First-principles data

According to HSE06+D3, sulphur (S) [Cmcm] (pressurized to 2 GPa) has a wavenumber of the lowest-lying optical phonon at the Brillouin zone centre (negative if imaginary) of -54.40 cm^-1.

According to DFT (PBEsol), BaMgCd [P-6m2] (on the lattice of BaMgAg) has a wavenumber of the lowest-lying optical phonon at the Brillouin zone centre (negative if imaginary) of 76.95 cm^-1.

According to r²SCAN+D3(BJ), PtSSe [C2/m] (biaxially strained by +2.4% in the (100) plane, cell otherwise fixed) has a wavenumber of the lowest-lying optical phonon at the Brillouin zone centre (negative if imaginary) of 98.26 cm^-1.

At the MACE-MPA-0 (machine-learned potential) level, In2Ba [Imma] (biaxial ε∥ = -0.75%, (001) plane) shows a wavenumber of the lowest-lying optical phonon at the Brillouin zone centre (negative if imaginary) of 50.42 cm^-1.